At the HSE06 hybrid DFT level, O3SrTi in P4mm shows a calculated band gap of 3.34 eV. In experiments on O3SrTi (perovskite), the band gap is 3.2 eV (n-type anode, band-gap light photon energy).